DFT results

## transition structure for gas-phase ligand exchange, MoI4 + SiH3N(CH3)2 → Mo(N(CH3)2)I3 + SiH3I, triplet channel
ωB97X-D3(BJ) results
d(Si–I) of the forming bond: 2.51 Å
Si–I Mayer bond order (forming bond): 0.88

## gas-phase TS for protolytic formation of SiH2IOOH from SiH2I2 and H2O2 with release of HI, singlet PES
ωB97X-D3(BJ) results
d(Si–I) of the breaking bond: 3.01 Å
Mayer bond order of the breaking Si–I bond: 0.46
d(H–O) of the breaking bond: 1.10 Å
Mayer bond order of the breaking H–O bond: 0.60
d(Si–O) of the forming bond: 1.81 Å
Si–O Mayer bond order (forming bond): 0.81

## the reactant complex of the gas-phase silylation MoI4 + Si2H6 → Mo(SiH3)I3 + SiH3I, triplet
ωB97X-D3(BJ) results
distance between the Si and I atoms that become bonded in the reaction: 3.90 Å
Mayer bond order of the new Si–I bond made by the reaction: 0.02